HSE (33% exact exchange) defect and phase energies in mass action run on ZnSe with 44% ZnS, doped with 10^17 cm⁻³ Na, grown at 1000 °C with anion share 1 finished: supersaturation = -0.0430 eV
r2SCAN+rVV10 run on CaGaSiH (P3m1) finished: density = 3.43 g/cm³, energy above competing phases = 14 meV/atom, cohesive energy = 3.58 eV/atom
r²SCAN run on SiO2: α-quartz with 2 C and 1 N added, and 2 O removed, in charge state +1, structure 0e5d00 finished: energy from the start = -1.15 eV
PBE run on TaPt (Cmcm), (010)-oriented surface finished: work function = 5.1 eV
r²SCAN run on RuBe2Si (F-43m) finished: volume = 11 Å³ per atom
band alignment in G0W0 (on r2SCAN's bands) run on Pb2CdO2Cl2 (C2/m), (001)-oriented surface finished: ionisation energy by G0W0 = 6.85 eV, electron affinity by G0W0 at the most stable face = 2.98 eV
VASP (PBE+U) run on Sr–O in Al6Ga30N36 finished: level above the valence edge = 0.6259 eV, log10 of the hole capture coefficient = -6.59 cm³/s, DLTS peak temperature = 290 K, luminescence energy = 2.47 eV
r2SCAN+rVV10 run on Cs2PdF4 (I4/mmm) finished: formation energy = -2.4 eV per atom
PBEsol interface line-up with HSE06 oxide band edges run on TiN on 2.1 nm HfO2 and 0.7 nm SiO2, cap plane with 1 Al and 2 Zr, oxygen plane with 3 vacant, contact plane with 4 vacant finished: effective work function = 4.51 eV
r²SCAN run on LiCaN (Pnma) finished: density = 2.39 g/cm³, energy above competing phases = -37 meV/atom, cohesive energy = 3.59 eV/atom
r2SCAN+rVV10 run on CsNaBC3 (R-3m) finished: magnetic moment = 0.0 μB per atom
r²SCAN run on ScGa2AlO6 (Pna2_1) finished: binding energy of a hydrogen-like donor = 36.80 meV, orbital radius of a hydrogen-like donor = 13.4 Å, static permittivity that screens a point charge = 14.5
the study of a defect (r2SCAN, against HSE06's band edges) run on ellisite (Tl3AsS3), H interstitial (H_i) finished: defect's formation energy in mid-gap, under the growth that favours it = 1.01 eV
r2SCAN+rVV10 run on Lu2ThZrSb2 (P2221) finished: magnetic moment = 0.0 μB per atom
PET-MAD corrected by r2SCAN, by classical dynamics run on Li4TeO5 (P-1) (remark: an upper limit) finished: log10 of Li's tracer diffusion coefficient (or its upper limit) at 600 K with 2% of its sites empty, in dynamics under a potential corrected by DFT = -7.24 cm²/s, log ionic conductivity of Li (or its upper limit) at 600 K with 2% of its sites empty = -1.99 log₁₀ of S/cm
DD-RSH-CAM with spin-orbit coupling run on Ag2CdIn2S5 (P21) finished: theoretical band gap = 2.1 eV